Computed values

formula  space group  case  functional  remark  result
copper manganese sulfide (CuMn5S8)  I-4m2, No. 119  substitutional Cd impurity at the Mn site (Cd_Mn) (4-fold site), 1 out of 10  optB88-vdW  doubtful: it includes the strain energy of another functional's geometry  ΔE_sub 0.55 eV
Bi2Pd  Pa-3  Pb substituting for Bi, 1 in 16  rev-vdW-DF2  doubtful: it includes the strain energy of another functional's geometry  ΔE_sub 0.20 eV
Sc6PtP2Se3  P-1, No. 2  neutral Pt antisite on the P site (Pt_P), 36-atom simulation cell  HSE06  -  electronic DOS in a window of about ±0.4 eV centered on the Fermi energy 0.388 states/eV per atom
CoNi2Sn4 intermetallic  C2/m, No. 12  (001) surface plane, film 10.0 angstroms in thickness  r²SCAN  -  average nearest-neighbor distance ⟨dNN⟩ 2.527 Å; film thickness t from the outermost nuclear positions 7.959 Å; separation of the closest pair of atoms 2.486 Å
Sr2NF (strontium nitride fluoride)  Fd-3m, No. 227  -  HSE06  -  theoretical Eg (direct) 2.488 eV
indium tin oxide (In4Sn3O12)  P1, No. 1  substitutional Mg impurity at the In site (Mg_In) (site 3 of 4), 1 out of 8  MACE-MPA-0 (machine-learned potential)  -  ΔE_sub -1.51 eV
Pd4GeSe8  I-4m2, No. 119  -  optB88-vdW  -  electronic DOS in a window of about ±0.4 eV centered on the Fermi energy 0.542 states/eV per atom
ZrNbAlC  P-3m1  Ge substituting for Al, 1 in 8  r2SCAN+SOC  -  ΔE_sub -0.36 eV
In2Al4N3P3  P1  Sn substituting for In (site 1 of 2), 1 in 4  PBEsol  -  electronic DOS in a window of about ±0.4 eV centered on the Fermi energy 0.151 states/eV per atom
chromium zinc carbide (Cr2ZnC)  R-3m, No. 166  (11-20) surface plane, film 7.0 angstroms in thickness  PBEsol  -  magnetic moment per atom 0.43 μB/atom
bismuth gallium oxide (BiGaO3)  R-3, No. 148  (11-20) surface plane, film 10.3 angstroms in thickness  HISS  -  theoretical Eg (direct) 4.596 eV
Co3CuAl4 intermetallic  P4/mmm, No. 123  (110) surface plane, film 4.0 angstroms in thickness  HSE06  -  electronic DOS in a window of about ±0.2 eV centered on the Fermi energy 0.435 states/eV per atom